## Cu₂MnNiAs₂ (#11), Sb_{As} center (9-fold site), x_Sb = 25%
revTPSS results
density of states within about 0.4 eV of the Fermi level: 0.493 states/eV per atom
spin polarisation near the Fermi level: -4.18 %
net spin moment of the cell: 7.069 μB
largest spin moment on one atom: 3.615 μB

## ThCr2Si2-type BaRh2As2 (I4/mmm)
GGA-PBEsol results
density of states within about 0.2 eV of the Fermi level: 0.667 states/eV per atom

## ordered Sc₀.₈In₀.₂N(110) surface (#12), 12.1 Å thick film
HSEsol results
theoretical band gap: 1.73 eV

## ScAsSe₂Te (#160)
GLLB-SC results
hole mass (harmonic mean over directions): 0.173 m_e